Simulation summary

alpha-quartz silicon dioxide (space group P3221), H_i-C_O pair, charge +1, C1 symmetry, local vibrational mode: the only one, mainly a stretch of C-H | DFT-r2SCAN | deuterium isotopic shift Δν in the harmonic approximation (D substituted for the defect H) -828.8 cm-1 | harmonic frequency ratio r = ω(H)/ω(D) for deuterium substitution of the defect's hydrogen 1.362 | harmonic isotope shift ν(¹³C) − ν(¹²C) for substitution of the defect C atom -9.0 cm-1